{"formula": "orthorhombic AlCu2Co2Rh", "sg": "Imm2, no. 44", "xc": "rMS-RPBEl", "density of states within about 0.2 eV of the Fermi level [states/eV per atom]": 0.741, "spin polarisation near the Fermi level [%]": -43.38, "largest spin moment on one atom [μB]": 1.775}
{"formula": "tetragonal BiLaS", "sg": "P4/nmm, no. 129", "case": "(001) plane strained biaxially by -2.4%, remaining dimensions unchanged", "xc": "r2SCAN", "remark": "doubtful: the k-mesh, or the interpolation on it, may be too coarse", "density of states within about 0.2 eV of the Fermi level [states/eV per atom]": 0.084}
{"formula": "hexagonal Pt2Si", "sg": "P-62m, no. 189", "case": "applied [0001]–[1-100] shear of +3.38%", "xc": "SCAN+rVV10", "density of states within about 0.2 eV of the Fermi level [states/eV per atom]": 0.199}
{"formula": "CuCN2", "sg": "P63/mmc", "xc": "PBEsol", "density of states within about 0.2 eV of the Fermi level [states/eV per atom]": 0.710}
{"formula": "orthorhombic W2NbTa", "sg": "Pmmm, no. 47", "case": "+3% isotropic strain within the (001) plane", "xc": "r2SCAN", "density of states within about 0.2 eV of the Fermi level [states/eV per atom]": 0.676, "mean Fermi velocity [10⁵ m/s]": 6.663, "energy relative to the unstrained cell [meV/atom]": 25.46, "mean in-plane stress, positive in tension [GPa]": 8.453}
{"formula": "CaPtSb2", "sg": "P4/nmm", "xc": "HSE06", "density of states within about 0.2 eV of the Fermi level [states/eV per atom]": 0.336}
{"formula": "TiPt7", "sg": "I4/mmm", "case": "+1% biaxial strain in the (001) plane, other dimensions held", "xc": "vdW-DF2", "density of states within about 0.2 eV of the Fermi level [states/eV per atom]": 0.950}
{"formula": "URh5Al2", "sg": "I4/mmm", "xc": "HSE06", "density of states within about 0.2 eV of the Fermi level [states/eV per atom]": 0.574}
{"formula": "tetragonal GaRu4", "sg": "I4/m, no. 87", "xc": "r2SCAN", "density of states within about 0.2 eV of the Fermi level [states/eV per atom]": 1.141}
{"formula": "rhombohedral Co4NiGe2", "sg": "R-3m, no. 166", "case": "+1.5% isotropic strain within the (0001) plane", "xc": "r2SCAN", "remark": "doubtful", "density of states within about 0.2 eV of the Fermi level [states/eV per atom]": 0.687, "spin polarisation near the Fermi level [%]": -24.65, "largest spin moment on one atom [μB]": 1.442, "energy relative to the unstrained cell [meV/atom]": 3.171, "mean in-plane stress, positive in tension [GPa]": 3.293}
{"formula": "monoclinic Zr5TeS3", "sg": "Cm, no. 8", "xc": "PBEsol", "density of states within about 0.2 eV of the Fermi level [states/eV per atom]": 0.645}
{"formula": "IrCuAl2", "sg": "Cmme", "case": "-0.8% uniaxial strain along [010]", "xc": "PBEsol", "density of states within about 0.2 eV of the Fermi level [states/eV per atom]": 0.084, "energy relative to the unstrained cell [meV/atom]": 0.800, "uniaxial stress, positive in tension [GPa]": -2.445}
{"formula": "rhombohedral W2Ta5", "sg": "R-3m, no. 166", "xc": "r2SCAN", "density of states within about 0.2 eV of the Fermi level [states/eV per atom]": 0.904}
{"formula": "Ca2CoPO6", "sg": "Fm-3m", "xc": "r2SCAN", "remark": "doubtful: the run may have ended in a false, metastable or unconverged electronic or spin state", "density of states within about 0.2 eV of the Fermi level [states/eV per atom]": 0.365}
{"formula": "monoclinic NiPt2Fe", "sg": "P2/m, no. 10", "xc": "AM05", "density of states within about 0.2 eV of the Fermi level [states/eV per atom]": 0.932, "mean Fermi velocity [10⁵ m/s]": 3.456, "spin polarisation near the Fermi level [%]": -59.75, "largest spin moment on one atom [μB]": 3.024}
{"formula": "monoclinic NiMo3W2", "sg": "Cm, no. 8", "xc": "r2SCAN+rVV10", "density of states within about 0.2 eV of the Fermi level [states/eV per atom]": 0.775}
{"formula": "monoclinic AlIn3N2P2", "sg": "Cm, no. 8", "xc": "PBEsol", "density of states within about 0.2 eV of the Fermi level [states/eV per atom]": 0.095}
{"formula": "hexagonal Ir3PuB2", "sg": "P6/mmm, no. 191", "case": "+0.8% isotropic strain within the (0001) plane", "xc": "r2SCAN+SOC", "density of states within about 0.2 eV of the Fermi level [states/eV per atom]": 0.569, "largest spin moment on one atom [μB]": 5.133, "largest orbital moment on one atom, in size [μB]": 1.693}
{"formula": "monoclinic Ga4Pd2CaSrSi2", "sg": "C2, no. 5", "xc": "HSE06", "density of states within about 0.2 eV of the Fermi level [states/eV per atom]": 0.225}
{"formula": "orthorhombic Ru3WV2Si3", "sg": "Amm2, no. 38", "xc": "r2SCAN", "remark": "doubtful: the average over energy may be far from the value at the Fermi level itself, and can even change the other way", "density of states within about 0.2 eV of the Fermi level [states/eV per atom]": 0.872}
{"formula": "orthorhombic MoNbB2", "sg": "Amm2, no. 38", "xc": "PBEsol", "density of states within about 0.2 eV of the Fermi level [states/eV per atom]": 0.386, "mean Fermi velocity [10⁵ m/s]": 5.538, "shear modulus (Hill average) [GPa]": 204.8, "Young's modulus (Hill average) [GPa]": 501.3, "Poisson's ratio (Hill average)": 0.224, "longitudinal speed of sound in a polycrystal [km/s]": 8.380}
{"formula": "hexagonal NiCN2", "sg": "P6_3/mmc, no. 194", "case": "fixed PbCN2 cell", "xc": "PBEsol", "remark": "doubtful", "density of states within about 0.2 eV of the Fermi level [states/eV per atom]": 0.401}
{"formula": "cubic Zn4GeSb3", "sg": "Pm-3m, no. 221", "case": "fixed Au4GeSb3 cell", "xc": "GAM", "density of states within about 0.2 eV of the Fermi level [states/eV per atom]": 0.586}
{"formula": "EuRu2SiP", "sg": "I4mm", "xc": "r2SCAN", "density of states within about 0.2 eV of the Fermi level [states/eV per atom]": 0.761, "spin polarisation near the Fermi level [%]": 52.71, "largest spin moment on one atom [μB]": 6.384}
{"formula": "orthorhombic AlV4B5", "sg": "Amm2, no. 38", "xc": "PBEsol", "density of states within about 0.2 eV of the Fermi level [states/eV per atom]": 0.469}
{"formula": "trigonal CuTiB", "sg": "P-3m1, no. 164", "xc": "r2SCAN", "remark": "doubtful: the average over energy may be far from the value at the Fermi level itself, and can even change the other way", "density of states within about 0.2 eV of the Fermi level [states/eV per atom]": 0.435}
{"formula": "orthorhombic AlCuCo", "sg": "Imma, no. 74", "xc": "r2SCAN", "density of states within about 0.2 eV of the Fermi level [states/eV per atom]": 0.436, "spin polarisation near the Fermi level [%]": 8.57, "largest spin moment on one atom [μB]": 1.365}
{"formula": "cubic GaCu3", "sg": "Fm-3m, no. 225", "case": "fixed Co3Ga cell", "xc": "PBEsol", "density of states within about 0.2 eV of the Fermi level [states/eV per atom]": 0.252, "mean Fermi velocity [10⁵ m/s]": 12.08, "shear modulus (Hill average) [GPa]": 45.29, "Young's modulus (Hill average) [GPa]": 127.6, "elastic constant C11 [GPa]": 234.7, "elastic constant C12 [GPa]": 231.5}
{"formula": "tetragonal PdIrScB2", "sg": "I-4m2, no. 119", "xc": "LDA", "density of states within about 0.2 eV of the Fermi level [states/eV per atom]": 0.320}
{"formula": "MoRu5", "sg": "Cmmm", "case": "at 6 GPa", "xc": "vdW-DF-cx", "density of states within about 0.2 eV of the Fermi level [states/eV per atom]": 1.084}
{"formula": "orthorhombic MoS3", "sg": "Cmcm, no. 63", "xc": "optB86b-vdW+U", "density of states within about 0.2 eV of the Fermi level [states/eV per atom]": 0.358}
{"formula": "tetragonal RuMo2Ti2", "sg": "I4/mmm, no. 139", "xc": "mBEEF", "density of states within about 0.2 eV of the Fermi level [states/eV per atom]": 0.464}